Relaxed structures from a DFT study of Si on P's site at the perfect screw dislocation in GaP (F-43m)

They can include metastable forms and reference structures, such as a clean host or a free molecule. Learned potentials proposed many of the starting structures, and made any amorphous part.

The defect in the dipole's cell (Ga288P287Si, charge -1), relaxed in r2SCAN:
576
Lattice="20.4179 -18.8984 1.9269 19.8643 18.8984 -1.9277 0 0 15.4207" pbc="T T T"
Ga 28.943 9.836 -0.937
P 13.31 8.983 -0.712
P 26.703 9.098 -0.727
Ga 13.306 6.626 -0.644
Ga 15.533 9.787 -0.57
Ga 24.449 13.035 -0.573
P 17.797 5.887 -0.48
P 24.481 5.945 -0.542
Ga 20.019 6.696 -0.465
P 20.008 9.058 -0.507
Ga 22.232 9.866 -0.546
P 15.533 12.147 -0.537
P 22.224 12.228 -0.487
Ga 17.751 12.957 -0.453
Ga 17.827 3.529 -0.34
P 17.735 15.316 -0.311
Ga 19.943 16.137 -0.284
Ga 39.153 0.385 0.024
P 19.872 18.492 -0.029
Ga 5.564 0.461 0.097
Ga 28.844 0.511 0.25
P 24.711 -3.504 0.361
Ga 13.575 -2.843 0.367
P 5.475 2.807 0.369
Ga 34.581 3.466 0.412
Ga 26.959 -2.693 0.5
P 32.362 2.628 0.572
Ga 7.7 3.558 0.608
Ga 11.348 -6.054 0.742
P 11.393 -3.735 0.661
P 7.701 5.927 0.71
P 29.226 -6.701 0.809
Ga 30.077 6.682 0.868
P 30.081 9.048 0.943
Ga 9.934 6.673 1.029
P 9.939 9.034 0.951
P 9.088 -6.701 1.072
Ga 31.434 -5.899 1.152
Ga 27.83 3.666 1.245
P 27.825 6 1.168
Ga 12.176 9.788 1.168
Ga 25.589 9.884 1.24
P 31.437 -3.511 1.251
P 12.239 2.677 1.295
P 14.439 5.856 1.328
P 25.59 12.251 1.309
Ga 16.665 6.657 1.425
Ga 23.365 6.728 1.394
P 16.657 9.018 1.375
P 23.359 9.091 1.366
Ga 18.88 9.825 1.422
Ga 14.4 12.933 1.376
P 4.554 -3.498 1.52
Ga 33.669 -2.817 1.514
Ga 6.766 -2.661 1.451
P 10.302 -0.553 1.502
P 25.625 2.799 1.518
Ga 14.455 3.494 1.471
P 21.142 5.918 1.469
P 18.87 12.185 1.47
Ga 21.09 12.995 1.464
P 18.95 2.74 1.623
Ga 21.167 3.556 1.606
P 21.06 15.354 1.617
P 33.524 -0.463 1.835
Ga 12.441 0.353 1.845
Ga 25.593 0.423 1.825
P 16.823 -0.435 1.949
P 23.407 -0.381 1.908
Ga 2.197 0.423 1.926
Ga 19.031 0.386 1.898
Ga 35.765 0.356 1.93
P 6.686 -0.323 2.004
P 19.223 -16.157 2.202
Ga 21.436 -15.338 2.216
P 21.333 -3.547 2.198
Ga 16.885 -2.793 2.188
Ga 23.556 -2.733 2.231
P 21.412 -12.98 2.349
P 19.145 -6.717 2.348
P 14.671 -3.606 2.313
P 35.728 2.706 2.293
Ga 4.361 3.589 2.309
Ga 16.933 -12.252 2.394
Ga 23.634 -12.174 2.422
P 16.929 -9.887 2.445
P 23.63 -9.816 2.449
Ga 19.155 -9.078 2.396
Ga 14.682 -5.965 2.442
Ga 21.37 -5.905 2.351
P 14.707 -13.06 2.49
P 25.869 -6.652 2.503
Si 28.127 -3.468 2.516
Ga 10.196 -2.8 2.498
Ga 25.854 -8.999 2.578
P 8.825 2.886 2.622
Ga 31.214 3.491 2.633
Ga 12.456 -9.11 2.652
P 12.459 -6.754 2.667
Ga 28.115 -5.838 2.675
P 31.219 5.865 2.726
Ga 28.876 0.548 2.875
Ga 8.744 0.565 2.895
Ga 28.949 9.853 2.92
P 11.08 5.869 3.023
P 32.598 -6.755 3.079
Ga 7.963 -5.862 3.059
P 28.963 2.878 3.127
Ga 11.079 3.499 3.12
Ga 26.709 6.737 3.145
P 13.299 9.017 3.146
P 26.711 9.1 3.14
P 7.986 -3.485 3.219
Ga 13.308 6.651 3.214
Ga 30.308 -2.809 3.26
P 24.483 5.951 3.316
P 20.006 9.051 3.347
Ga 15.528 9.799 3.285
Ga 22.23 9.859 3.309
P 15.522 12.161 3.318
Ga 24.448 13.027 3.276
P 34.815 -3.606 3.43
Ga 24.505 3.589 3.436
P 17.79 5.876 3.374
Ga 20.014 6.689 3.388
P 22.223 12.221 3.365
Ga 17.743 12.965 3.404
Ga 3.407 -2.723 3.505
P 15.59 2.701 3.456
Ga 17.814 3.514 3.516
P 17.718 15.326 3.547
Ga 37.024 -2.793 3.555
P 22.289 2.777 3.551
Ga 19.93 16.144 3.576
P 26.807 -0.314 3.748
P 3.266 -0.376 3.835
P 20.149 -0.407 3.847
P 36.964 -0.434 3.798
Ga 15.632 0.355 3.818
Ga 22.344 0.419 3.817
Ga 39.167 0.388 3.847
P 19.846 18.499 3.84
P 13.383 -0.46 3.918
Ga 5.446 0.43 3.918
Ga 32.583 0.362 3.912
P 22.564 -16.122 4.121
P 18.006 -3.582 4.128
Ga 20.22 -2.763 4.1
Ga 18.085 -15.381 4.159
P 24.664 -3.491 4.239
Ga 13.524 -2.81 4.221
P 5.487 2.799 4.226
P 18.064 -13.018 4.301
Ga 20.288 -12.206 4.285
P 20.281 -9.844 4.325
P 22.502 -6.672 4.303
Ga 18.03 -5.941 4.269
Ga 26.887 -2.676 4.285
P 30.463 -0.543 4.262
Ga 34.596 3.5 4.283
P 24.759 -12.953 4.355
Ga 15.813 -9.11 4.389
Ga 22.508 -9.033 4.36
P 15.809 -6.75 4.355
Ga 24.733 -5.854 4.379
Ga 13.588 -12.27 4.462
Ga 26.984 -12.162 4.526
P 13.59 -9.911 4.531
P 26.986 -9.808 4.528
P 11.277 -3.51 4.497
P 32.385 2.689 4.459
Ga 7.69 3.675 4.504
Ga 11.299 -5.905 4.59
P 7.686 6.004 4.579
P 29.233 -6.714 4.668
Ga 30.073 6.67 4.716
Ga 29.227 -9.059 4.76
P 9.946 9.04 4.813
P 30.079 9.038 4.792
P 9.08 -6.675 4.933
Ga 9.941 6.682 4.887
Ga 31.482 -6.045 5.003
P 27.841 5.928 5.035
P 31.546 -3.725 5.083
Ga 27.84 3.555 5.137
Ga 12.179 9.793 5.057
Ga 25.579 9.889 5.093
P 12.226 2.629 5.18
P 14.434 5.838 5.179
P 16.656 9.014 5.224
P 23.354 9.087 5.222
P 25.575 12.248 5.167
Ga 14.403 12.929 5.247
Ga 6.785 -2.698 5.279
Ga 14.448 3.469 5.334
P 21.138 5.919 5.324
Ga 16.66 6.65 5.278
Ga 23.36 6.724 5.251
Ga 18.881 9.824 5.274
P 18.874 12.186 5.319
Ga 21.096 12.999 5.315
P 4.561 -3.512 5.367
Ga 33.717 -2.846 5.382
P 25.611 2.82 5.381
Ga 8.716 0.523 5.513
P 18.949 2.74 5.474
Ga 21.165 3.559 5.457
P 21.07 15.361 5.463
Ga 25.704 0.469 5.649
P 33.786 -0.486 5.707
P 16.819 -0.442 5.745
Ga 19.016 0.384 5.722
P 6.578 -0.372 5.792
P 23.485 -0.363 5.765
Ga 2.189 0.423 5.812
Ga 35.932 0.363 5.791
Ga 12.353 0.317 5.913
Ga 16.876 -2.797 6.028
P 19.225 -16.157 6.051
Ga 21.439 -15.34 6.066
P 14.664 -3.614 6.136
P 21.328 -3.538 6.071
Ga 23.543 -2.716 6.106
P 35.759 2.707 6.143
Ga 4.358 3.589 6.149
P 21.418 -12.98 6.202
P 19.15 -6.71 6.208
Ga 21.375 -5.898 6.209
Ga 16.942 -12.238 6.253
Ga 23.641 -12.17 6.276
P 16.935 -9.876 6.305
P 23.634 -9.811 6.303
Ga 19.16 -9.07 6.254
Ga 14.679 -5.973 6.282
P 14.718 -13.037 6.357
Ga 25.865 -9.014 6.425
P 25.858 -6.654 6.352
P 28.089 -3.512 6.363
P 8.821 2.761 6.411
Ga 12.452 -9.115 6.474
P 12.451 -6.755 6.462
Ga 28.096 -5.872 6.52
Ga 31.182 3.501 6.51
Ga 10.195 -2.895 6.566
P 30.437 -0.566 6.555
P 31.205 5.871 6.587
Ga 28.944 9.836 6.773
Ga 7.943 -5.875 6.927
Ga 30.335 -2.899 6.886
P 10.289 -0.57 6.908
P 11.069 5.86 6.875
P 32.596 -6.749 6.993
P 28.962 2.762 7.045
Ga 11.041 3.496 6.951
Ga 26.702 6.745 6.973
P 13.313 8.982 6.998
P 26.704 9.099 6.983
P 7.947 -3.512 7.106
Ga 13.308 6.624 7.067
Ga 15.535 9.786 7.14
Ga 24.45 13.036 7.137
P 17.797 5.887 7.229
P 24.48 5.95 7.172
Ga 20.019 6.696 7.244
P 20.009 9.058 7.203
Ga 22.233 9.866 7.164
P 15.535 12.146 7.174
P 22.224 12.229 7.222
P 34.814 -3.611 7.322
P 15.616 2.707 7.317
Ga 24.497 3.59 7.311
Ga 17.753 12.957 7.258
Ga 37.02 -2.795 7.429
Ga 3.421 -2.714 7.353
P 22.28 2.779 7.406
Ga 17.827 3.529 7.37
P 17.735 15.316 7.4
Ga 19.944 16.138 7.427
Ga 32.491 0.314 7.547
Ga 22.331 0.42 7.645
P 3.347 -0.365 7.694
P 20.12 -0.402 7.692
P 26.719 -0.374 7.66
P 36.962 -0.44 7.716
Ga 15.791 0.364 7.668
Ga 39.155 0.388 7.736
P 19.873 18.493 7.683
P 13.64 -0.488 7.755
Ga 5.564 0.462 7.807
Ga 28.857 0.518 7.947
P 22.559 -16.118 7.98
Ga 18.102 -15.369 8.015
P 17.984 -3.575 7.984
Ga 20.197 -2.758 7.958
Ga 20.296 -12.202 8.139
Ga 18.02 -5.936 8.125
P 24.702 -3.511 8.085
Ga 13.574 -2.844 8.077
P 5.475 2.808 8.079
Ga 34.585 3.469 8.122
P 18.075 -13.011 8.155
P 24.762 -12.949 8.213
P 20.287 -9.843 8.18
Ga 15.803 -9.104 8.246
Ga 22.513 -9.034 8.216
P 15.796 -6.741 8.212
P 22.503 -6.675 8.16
Ga 24.733 -5.869 8.243
Ga 26.936 -2.706 8.182
Ga 13.576 -12.254 8.321
P 32.366 2.632 8.282
Ga 7.701 3.558 8.318
Ga 26.983 -12.142 8.41
P 13.571 -9.884 8.387
P 26.988 -9.788 8.398
P 11.392 -3.735 8.371
P 7.702 5.927 8.42
P 29.225 -6.678 8.523
Ga 11.348 -6.054 8.452
Ga 29.232 -9.044 8.612
Ga 30.077 6.683 8.579
Ga 9.935 6.671 8.739
P 9.941 9.035 8.662
P 30.081 9.048 8.654
P 9.087 -6.7 8.782
Ga 31.442 -5.903 8.866
P 27.824 6.001 8.878
Ga 12.181 9.783 8.878
P 31.421 -3.509 8.961
P 12.24 2.674 9.005
Ga 27.831 3.668 8.954
P 14.441 5.854 9.037
Ga 25.589 9.885 8.95
P 25.59 12.252 9.019
Ga 16.666 6.655 9.135
Ga 23.363 6.732 9.106
P 16.659 9.016 9.084
P 23.358 9.094 9.078
Ga 18.882 9.824 9.132
Ga 14.405 12.931 9.087
P 4.555 -3.498 9.229
Ga 33.664 -2.812 9.236
Ga 6.767 -2.662 9.161
P 10.302 -0.553 9.212
P 25.626 2.797 9.229
Ga 14.455 3.492 9.181
P 21.141 5.92 9.181
P 18.873 12.184 9.179
Ga 21.092 12.995 9.174
P 18.948 2.742 9.334
Ga 21.164 3.558 9.318
P 21.063 15.354 9.325
P 33.524 -0.46 9.544
Ga 25.591 0.421 9.537
P 23.406 -0.38 9.621
Ga 2.198 0.423 9.637
Ga 12.442 0.351 9.555
Ga 19.028 0.387 9.61
Ga 35.767 0.356 9.642
P 16.821 -0.435 9.66
P 6.686 -0.323 9.714
P 19.226 -16.155 9.913
Ga 21.44 -15.334 9.927
P 21.333 -3.546 9.912
Ga 16.88 -2.792 9.901
P 14.667 -3.606 10.025
Ga 23.552 -2.729 9.952
P 35.728 2.705 10.003
Ga 4.361 3.589 10.019
P 21.417 -12.975 10.06
Ga 16.935 -12.25 10.104
Ga 23.64 -12.168 10.132
Ga 19.157 -9.077 10.106
P 19.146 -6.715 10.058
Ga 21.37 -5.904 10.063
P 14.709 -13.058 10.2
P 16.931 -9.886 10.155
P 23.638 -9.806 10.16
P 25.868 -6.636 10.218
Ga 14.681 -5.965 10.153
P 28.13 -3.485 10.239
Ga 10.196 -2.801 10.208
Ga 25.866 -8.997 10.29
P 8.826 2.884 10.331
Ga 31.216 3.491 10.34
Ga 12.455 -9.11 10.363
P 12.458 -6.754 10.377
Ga 28.112 -5.86 10.397
P 31.219 5.864 10.436
Ga 8.744 0.564 10.605
Ga 28.882 0.556 10.562
Ga 28.948 9.853 10.63
P 11.082 5.864 10.731
P 32.602 -6.759 10.791
Ga 7.963 -5.862 10.77
P 28.964 2.88 10.837
Ga 11.08 3.495 10.829
P 7.986 -3.485 10.93
Ga 13.309 6.648 10.924
Ga 26.709 6.738 10.856
P 13.302 9.013 10.855
P 26.71 9.1 10.851
Ga 30.338 -2.805 10.961
P 24.483 5.951 11.026
Ga 15.531 9.797 10.994
Ga 22.23 9.86 11.021
P 15.525 12.158 11.027
Ga 24.448 13.027 10.986
P 34.815 -3.608 11.143
Ga 24.504 3.589 11.145
P 17.79 5.877 11.085
Ga 20.013 6.689 11.099
P 20.006 9.051 11.058
P 22.223 12.221 11.076
Ga 17.746 12.964 11.113
Ga 3.409 -2.722 11.214
P 15.59 2.701 11.168
Ga 17.813 3.515 11.227
Ga 37.026 -2.794 11.266
P 22.288 2.777 11.261
P 17.724 15.325 11.254
Ga 19.934 16.143 11.284
P 3.266 -0.377 11.545
P 36.963 -0.436 11.509
P 26.823 -0.328 11.451
Ga 15.63 0.355 11.529
Ga 22.343 0.419 11.531
P 19.846 18.498 11.55
P 13.383 -0.461 11.629
P 20.148 -0.406 11.556
Ga 32.576 0.347 11.618
Ga 5.446 0.429 11.628
Ga 39.166 0.387 11.558
P 22.565 -16.121 11.832
P 18.005 -3.582 11.838
Ga 20.218 -2.763 11.812
Ga 18.086 -15.381 11.87
P 24.696 -3.497 11.937
Ga 13.522 -2.81 11.932
P 5.486 2.799 11.936
P 18.065 -13.018 12.011
Ga 20.289 -12.205 11.996
P 20.283 -9.843 12.036
P 22.502 -6.671 12.015
Ga 18.029 -5.941 11.98
Ga 26.919 -2.673 12.014
P 30.439 -0.556 11.963
Ga 34.591 3.491 11.994
P 24.76 -12.951 12.066
Ga 15.812 -9.11 12.099
Ga 22.51 -9.033 12.073
P 15.809 -6.75 12.065
Ga 24.732 -5.86 12.106
Ga 13.588 -12.271 12.172
Ga 26.986 -12.163 12.237
P 13.589 -9.912 12.241
P 26.986 -9.807 12.242
P 11.276 -3.51 12.208
P 32.376 2.676 12.167
Ga 7.69 3.673 12.213
Ga 11.298 -5.905 12.301
P 7.685 6.001 12.289
P 29.231 -6.701 12.385
Ga 30.072 6.668 12.427
Ga 29.224 -9.059 12.464
P 9.947 9.034 12.513
P 30.078 9.037 12.502
P 9.079 -6.675 12.644
Ga 9.941 6.678 12.59
Ga 31.491 -6.054 12.716
P 27.84 5.927 12.744
P 31.534 -3.736 12.799
Ga 12.179 9.79 12.764
Ga 25.578 9.889 12.804
P 12.226 2.628 12.891
Ga 27.841 3.553 12.851
P 14.433 5.838 12.89
P 16.656 9.014 12.935
P 23.354 9.086 12.933
P 25.574 12.247 12.878
Ga 6.786 -2.698 12.99
Ga 14.447 3.469 13.045
P 21.137 5.919 13.035
Ga 16.66 6.649 12.989
Ga 23.36 6.724 12.961
Ga 18.88 9.823 12.985
P 18.875 12.186 13.03
Ga 14.404 12.927 12.955
Ga 21.096 12.999 13.026
P 4.562 -3.512 13.078
Ga 33.715 -2.849 13.091
P 25.614 2.81 13.082
Ga 8.716 0.523 13.224
P 18.948 2.74 13.184
Ga 21.165 3.558 13.168
P 21.071 15.36 13.174
P 33.777 -0.492 13.418
Ga 19.016 0.383 13.433
Ga 25.709 0.463 13.362
P 6.578 -0.372 13.502
P 16.818 -0.442 13.455
P 23.488 -0.367 13.469
Ga 2.189 0.422 13.522
Ga 35.926 0.359 13.501
Ga 12.352 0.317 13.624
Ga 16.876 -2.797 13.739
P 19.224 -16.158 13.762
Ga 21.438 -15.341 13.777
P 14.664 -3.614 13.847
P 21.342 -3.539 13.77
Ga 23.563 -2.721 13.819
P 21.417 -12.981 13.913
P 19.15 -6.711 13.918
Ga 21.375 -5.899 13.922
P 35.754 2.702 13.853
Ga 4.357 3.587 13.859
Ga 16.939 -12.242 13.963
Ga 23.64 -12.171 13.988
P 16.934 -9.879 14.015
P 23.633 -9.813 14.015
Ga 19.159 -9.072 13.964
Ga 14.679 -5.973 13.993
P 28.075 -3.505 14.048
P 14.714 -13.043 14.067
Ga 25.864 -9.017 14.143
P 25.856 -6.657 14.07
P 8.821 2.761 14.122
Ga 12.451 -9.116 14.184
P 12.45 -6.755 14.173
Ga 28.091 -5.869 14.245
Ga 31.175 3.497 14.224
Ga 10.195 -2.895 14.277
P 30.424 -0.576 14.269
P 31.204 5.868 14.297
Ga 7.943 -5.875 14.638
Ga 30.329 -2.906 14.61
P 10.289 -0.57 14.619
P 11.067 5.862 14.584
P 32.597 -6.754 14.705
Ga 11.04 3.498 14.66
Ga 26.702 6.743 14.683
P 7.947 -3.512 14.817
P 28.959 2.757 14.756
P 34.823 -3.615 15.023
P 15.615 2.708 15.028
Ga 24.5 3.583 15.017
Ga 37.026 -2.797 15.133
Ga 3.421 -2.714 15.063
P 22.282 2.775 15.113
Ga 32.484 0.308 15.262
P 3.347 -0.365 15.404
P 20.123 -0.403 15.399
P 26.708 -0.372 15.358
P 36.96 -0.443 15.424
Ga 15.792 0.365 15.379
Ga 22.336 0.416 15.354
P 13.64 -0.487 15.466
P 22.557 -16.12 15.69
Ga 18.098 -15.372 15.726
P 17.99 -3.576 15.691
Ga 20.207 -2.76 15.661
Ga 20.293 -12.204 15.849
Ga 18.021 -5.937 15.835
P 18.072 -13.014 15.865
P 24.76 -12.952 15.924
P 20.284 -9.845 15.89
Ga 22.51 -9.035 15.928
P 15.796 -6.742 15.921
P 22.503 -6.676 15.87
Ga 13.574 -12.256 16.031
Ga 15.803 -9.105 15.956
Ga 24.732 -5.862 15.963
Ga 26.981 -12.145 16.12
P 13.57 -9.886 16.097
P 26.986 -9.794 16.11
Ga 29.234 -9.052 16.312
